Task: estimate the r2SCAN ΔSCF on r2SCAN+rVV10 geometries result for a surface Ru atom (bonded to 6 Al and 4 Ru, and to 2 C and Co of the adsorbate; 0.3 Å above the adsorbate-free surface's top heavy atom) beside reacted CoCp2 (split into C10H8Co (on Ru) and 2 × H (on Ru)) on bare RuAl(110) (coverage 1.00 per nm²) (remark: its lab check passed, but had no case like this; its calibration, in a metal, may not carry over; other products may be lower).
Answer: binding energy of the Ru 3d5/2 photoemission line (zero at the Fermi level, calibrated using one measured line) 279.14 eV

Task: estimate the r2SCAN ΔSCF on r2SCAN+rVV10 geometries result for a surface Ru atom (bonded to H, O and 9 Ru, and to B of the adsorbate; 1.0 Å below the adsorbate-free surface's top heavy atom; one of 2 alike) beside reacted B2H6 (split into B2H5 (on Ru) and H (on Ru)) on Ru(0001), with a quarter layer of O in hcp hollows (2×2) (coverage 0.99 per nm²) (remark: its lab check passed, but had no case like this; other products may be lower).
Answer: binding energy of the Ru 3d5/2 photoemission line (zero at the Fermi level, calibrated using one measured line) 280.28 eV, Ru 3d5/2 BE shift from the substrate signal 0.28 eV, Ru 3d5/2 initial-state shift vs. the substrate line 0.23 eV and Ru 3d5/2 XPS shift due to final-state effects, measured from the substrate's own peak 0.05 eV